{"formula": "orthorhombic HgZnSeTe", "sg": "Pmm2, #25", "case": "ε_biax = +4.5% in the (001) plane, all other strains zero", "xc": "GGA-PBE", "mean distance to the nearest neighbour [Å]": 2.706, "shortest distance from Te to its first shell of neighbours [Å]": 2.750, "longest distance from Te to its first shell of neighbours [Å]": 2.908}
{"formula": "orthorhombic CuGdYO₄", "sg": "Cmcm, #63", "case": "constrained to the LaGdCuO₄ lattice", "xc": "GGA-PBEsol", "mean distance to the nearest neighbour [Å]": 2.137, "mean distance from the Y site to its 8 nearest neighbours [Å]": 2.490}
{"formula": "orthorhombic NiGe", "case": "ε_biax = +2% in the (010) plane, all other strains zero", "xc": "GGA-PBE", "mean distance to the nearest neighbour [Å]": 2.377, "shortest distance from Ni to its first shell of neighbours [Å]": 2.377, "longest distance from Ni to its first shell of neighbours [Å]": 2.878}
{"formula": "ReSeTe", "case": "sheet, on the lattice of WSeTe", "xc": "GGA-PBEsol", "mean distance to the nearest neighbour [Å]": 2.563, "height between the outermost atoms [Å]": 3.656, "mean distance from the Re site to its 6 nearest neighbours [Å]": 2.623}
{"formula": "orthorhombic ZnSn₃O₄", "sg": "Pmm2, #25", "case": "ε_biax = +3% in the (001) plane, all other strains zero", "xc": "PBE+D3(BJ)", "mean distance to the nearest neighbour [Å]": 2.145, "shortest distance from O to its first shell of neighbours [Å]": 2.029, "longest distance from O to its first shell of neighbours [Å]": 2.298}
{"formula": "monoclinic SnGeSi₆", "sg": "Cm, #8", "case": "ε_biax = +1.6% in the (010) plane, all other strains zero", "xc": "GGA-PBE", "mean distance to the nearest neighbour [Å]": 2.429, "shortest distance from Ge to its first shell of neighbours [Å]": 2.419, "longest distance from Ge to its first shell of neighbours [Å]": 2.488}
{"formula": "GaN", "case": "+2% axial strain along [0001] at fixed cross-section", "xc": "GGA-PBEsol", "mean distance to the nearest neighbour [Å]": 1.954, "shortest distance from Ga to its first shell of neighbours [Å]": 1.954, "longest distance from Ga to its first shell of neighbours [Å]": 1.976}
{"formula": "monoclinic Re₂TiTa", "sg": "P2/m, #10", "case": "ε_biax = -1.5% in the (001) plane, all other strains zero", "xc": "GGA-PBE", "mean distance to the nearest neighbour [Å]": 2.658, "shortest distance from Ti to its first shell of neighbours [Å]": 2.650, "longest distance from Ti to its first shell of neighbours [Å]": 2.772}
{"formula": "SnSi3O8", "sg": "C2/m", "case": "-3% uniaxial strain along [010], other dimensions held", "xc": "GGA-PBEsol", "mean distance to the nearest neighbour [Å]": 1.779, "shortest distance from Si to its first shell of neighbours [Å]": 1.738, "longest distance from Si to its first shell of neighbours [Å]": 1.887}
{"formula": "Hf2Zr3TaN6", "sg": "P3m1", "case": "-4.5% biaxial strain in the (0001) plane, other dimensions held", "xc": "r2SCAN meta-GGA", "mean distance to the nearest neighbour [Å]": 2.186, "shortest distance from N to its first shell of neighbours [Å]": 2.164, "longest distance from N to its first shell of neighbours [Å]": 2.257}
{"formula": "tetragonal Pb₃Sr₂BaO₉", "sg": "P4/mmm, #123", "case": "constrained to the BaSr₂Ti₃O₉ lattice", "xc": "r2SCAN meta-GGA", "mean distance to the nearest neighbour [Å]": 2.128, "mean distance from the Pb site to its 6 nearest neighbours [Å]": 1.972}
{"formula": "NiO", "case": "sheet", "xc": "DFT-LDA", "mean distance to the nearest neighbour [Å]": 1.848, "height between the outermost atoms [Å]": 0.730, "lattice constant a [Å]": 3.623, "mean distance from the Ni site to its 4 nearest neighbours [Å]": 1.848}
{"formula": "orthorhombic NiLa₂O₄", "sg": "Fmmm, #69", "case": "+2.25% shear, axes [001] and [110]", "xc": "r2SCAN meta-GGA", "mean distance to the nearest neighbour [Å]": 2.129, "shortest distance from La to its first shell of neighbours [Å]": 2.335, "longest distance from La to its first shell of neighbours [Å]": 2.805}
{"formula": "Mg2Sn", "sg": "Fm-3m", "case": "on the lattice of Mg2Ge", "xc": "GGA-PBEsol", "mean distance to the nearest neighbour [Å]": 2.757, "mean distance from the Sn site to its 8 nearest neighbours [Å]": 2.757}
{"formula": "rhombohedral AlBO₃", "sg": "R-3c, #167", "case": "constrained to the GaBO₃ lattice", "xc": "GGA-PBEsol", "mean distance to the nearest neighbour [Å]": 1.517, "mean distance from the Al site to its 6 nearest neighbours [Å]": 1.988}
{"formula": "In3Al4P3As4", "sg": "R3m", "case": "+1.6% uniaxial strain along [0001], other dimensions held", "xc": "GGA-PBEsol", "mean distance to the nearest neighbour [Å]": 2.472, "shortest distance from P to its first shell of neighbours [Å]": 2.375, "longest distance from P to its first shell of neighbours [Å]": 2.577}
{"formula": "orthorhombic W₃TaSe₈", "sg": "Pmm2, #25", "case": "ε_biax = +3% in the (010) plane, all other strains zero", "xc": "PBE+D3(BJ)", "mean distance to the nearest neighbour [Å]": 2.565, "shortest distance from Se to its first shell of neighbours [Å]": 2.560, "longest distance from Se to its first shell of neighbours [Å]": 2.603}
{"formula": "tetragonal Zr₂NSe", "sg": "P4/mmm, #123", "case": "constrained to the Zr₂NS lattice", "xc": "GGA-PBE", "mean distance to the nearest neighbour [Å]": 2.467, "mean distance from the Se site to its 6 nearest neighbours [Å]": 2.468}
{"formula": "hexagonal TiSe", "sg": "P6₃/mmc, #194", "case": "constrained to the TiS lattice", "xc": "GGA-PBEsol", "mean distance to the nearest neighbour [Å]": 2.450, "mean distance from the Se site to its 6 nearest neighbours [Å]": 2.450}
{"formula": "rhombohedral PbB₂SiO₆", "sg": "R-3, #148", "case": "constrained to the PbB₂GeO₆ lattice", "xc": "GGA-PBEsol", "mean distance to the nearest neighbour [Å]": 1.560, "mean distance from the Si site to its 6 nearest neighbours [Å]": 1.816}
{"formula": "tetragonal Ga₂ZnS₄", "sg": "I-4, #82", "case": "constrained to the ZnGa₂Se₄ lattice", "xc": "GGA-PBEsol", "mean distance to the nearest neighbour [Å]": 2.342, "mean distance from the S site to its 3 nearest neighbours [Å]": 2.358}
{"formula": "cubic LiH", "sg": "Fm-3m, #225", "case": "+1.8% shear, axes [110] and [001]", "xc": "GGA-PBEsol", "mean distance to the nearest neighbour [Å]": 1.987, "shortest distance from H to its first shell of neighbours [Å]": 1.987, "longest distance from H to its first shell of neighbours [Å]": 1.987}
{"formula": "monoclinic MnNaO₂", "sg": "C2/m, #12", "case": "constrained to the NaNiO₂ lattice", "xc": "GGA-PBE", "mean distance to the nearest neighbour [Å]": 2.023, "mean distance from the Mn site to its 4 nearest neighbours [Å]": 1.931}
{"formula": "TiHf₂Se₃Te₃", "case": "ultrathin sheet, +1.5% in-plane biaxial strain", "xc": "GGA-PBE", "mean distance to the nearest neighbour [Å]": 2.707, "height between the outermost atoms [Å]": 3.487, "shortest distance from Se to its first shell of neighbours [Å]": 2.589, "longest distance from Se to its first shell of neighbours [Å]": 2.701}
{"formula": "trigonal AlGa₃N₄", "sg": "P3m1, #156", "case": "ε_biax = +3% in the (0001) plane, all other strains zero", "xc": "GGA-PBEsol", "mean distance to the nearest neighbour [Å]": 1.962, "shortest distance from Ga to its first shell of neighbours [Å]": 1.979, "longest distance from Ga to its first shell of neighbours [Å]": 1.985}
{"formula": "monoclinic BiAlPd₂V₄", "sg": "Cm, #8", "case": "constrained to the Mn₄Pd₂AlBi lattice", "xc": "GGA-PBEsol", "mean distance to the nearest neighbour [Å]": 2.670, "mean distance from the V site to its 12 nearest neighbours [Å]": 2.779}
{"formula": "rhombohedral Al₂PAs", "sg": "R3m, #160", "case": "ε_biax = +2.4% in the (0001) plane, all other strains zero", "xc": "GGA-PBEsol", "mean distance to the nearest neighbour [Å]": 2.425, "shortest distance from P to its first shell of neighbours [Å]": 2.390, "longest distance from P to its first shell of neighbours [Å]": 2.443}
{"formula": "tetragonal NiNa₅SC₂", "sg": "P4/mmm, #123", "case": "constrained to the Na₅NiSO₂ lattice", "xc": "GGA-PBEsol", "mean distance to the nearest neighbour [Å]": 2.173, "mean distance from the C site to its first shell of neighbours [Å]": 1.659}
{"formula": "cubic GaW₃N", "sg": "Pm-3m, #221", "case": "-3.6% axial strain along [001] at fixed cross-section", "xc": "GGA-PBEsol", "mean distance to the nearest neighbour [Å]": 2.171, "shortest distance from N to its first shell of neighbours [Å]": 1.968, "longest distance from N to its first shell of neighbours [Å]": 2.042}
{"formula": "ZrSi2C2Sn", "sg": "Imm2", "case": "on the lattice of GeSi2C2Sn", "xc": "GGA-PBEsol", "mean distance to the nearest neighbour [Å]": 2.012, "mean distance from the Zr site to its 2 nearest neighbours [Å]": 2.558}
{"formula": "monoclinic TaBiBa₂O₆", "sg": "C2/m, #12", "case": "ε_biax = -1.5% in the (100) plane, all other strains zero", "xc": "GGA-PBEsol", "mean distance to the nearest neighbour [Å]": 2.147, "shortest distance from Bi to its first shell of neighbours [Å]": 2.296, "longest distance from Bi to its first shell of neighbours [Å]": 2.341}
{"formula": "orthorhombic VSe", "sg": "Cmcm, #63", "case": "+0.75% shear, axes [010] and [001]", "xc": "GGA-PBEsol", "mean distance to the nearest neighbour [Å]": 2.551, "shortest distance from V to its first shell of neighbours [Å]": 2.547, "longest distance from V to its first shell of neighbours [Å]": 2.575}